| Crystal | Case | Method | Remark | Result |
|---|---|---|---|---|
| BPSG dielectric containing three boron and two phosphorus atoms per 14 silicon atoms (represented by Si28B6P4O75) | reaction B-O + H2O → B-OH + H-O of one molecule with one B-O bond, for the bond with the lowest-lying transition state identified | rev-vdW-DF2 on r²SCAN+rVV10 geometries | barely checked against measurements; the glass is a bond-switching model; probably about 0.2 eV too low, to judge by coupled cluster on molecules | Ea (from the molecule's lowest state next to the bond) 0.77 eV |
| amorphous AlF3 model | reaction Al* + 3 F* + 2 PMe3(g) → Al vacancy + AlF3(PMe3)2(g) at a top Al atom (originally bonded to 5 F), surface area of 1.39 nm² per cell | HSE06-D3(BJ)//r²SCAN+rVV10 | not checked against measurements; one site of one small amorphous model | energy of the overall reaction per atom removed 1.63 eV |